Calculated properties

At the transition-state theory on rev-vdW-DF2//r2SCAN+rVV10 level, the etch step H2O2(g) → H2O (near the surface, with no covalent bond to it) + O (on a further Si and a further Si), with the surface's Si-Si parted (the first reaction of H2O2 near the Si-Ge back bond of (*Ge)2(*SiH)SiH; Ge in place of two of the site's Si neighbours) on Si(100)-(2×1) slab fully H-capped at the dimers, one H per dimer atom (lateral cell area of 1.18 nm²) (remark: r2SCAN+rVV10 missed its lab check on barriers; another bond may react more easily) shows a log10 of the rate of crossing the barrier in s⁻¹ (from the gas at 1 Torr, per free site, 25 °C) of -3.6, a log10 of the rate of crossing the barrier in s⁻¹ (from the gas at 1 Torr, per free site, 250 °C) of -1.2, a log10 of the rate of crossing the barrier in s⁻¹ (from the gas at 1 Torr, per free site, 600 °C) of 0.3, a log10 of the rate constant of crossing the barrier in s⁻¹ (from the adsorbed state, 25 °C) of 2.7, a log10 of the rate constant of crossing the barrier in s⁻¹ (from the adsorbed state, 250 °C) of 6.6 and a log10 of the rate constant of crossing the barrier in s⁻¹ (from the adsorbed state, 600 °C) of 8.6.
At the transition-state theory on HSE06-D3(BJ)//r2SCAN+rVV10 with a ωB97M-V cluster correction level, the reaction O-SiH3* + NH2 → O-SiH2* + NH3 (hydrogen abstraction by a radical; following O-H* + SiH3(NiPr2) → O-SiH3* + HNiPr2; the grafted Si is bonded to one O of the surface) on α-cristobalite SiO2(101) with 4.9 single silanols per nm² (1.63 nm² cell) (remark: not checked against measurements; depends by tenths of an eV on whether the radical is hydrogen-bonded; depends on whether the radical takes a hydrogen bond) shows a log10 of the rate of crossing the barrier in s⁻¹ (from the gas at 1 Torr, per free site, 100 °C) of 2.4, a log10 of the rate of crossing the barrier in s⁻¹ (from the gas at 1 Torr, per free site, 200 °C) of 2.3, a log10 of the rate of crossing the barrier in s⁻¹ (from the gas at 1 Torr, per free site, 300 °C) of 2.2, a log10 of the rate of crossing the barrier in s⁻¹ (from the gas at 1 Torr, per free site, 400 °C) of 2.2, a log10 of the rate constant of crossing the barrier in s⁻¹ (from the adsorbed state, 100 °C) of 6.6 and a log10 of the rate constant of crossing the barrier in s⁻¹ (from the adsorbed state, 200 °C) of 7.5.